First-principles data

| crystal | symmetry | system | method | remark | result |
|---|---|---|---|---|---|
| fluorite-type AmO₂ | - | (001)-plane biaxial strain: +1.5% | hybrid DFT (HSE06) | doubtful | computed electronic band gap 0.6 eV |
| MoIr2Co | Ama2 | - | PET-OMat-S (machine-learned potential) | - | volume 14 Å³/atom |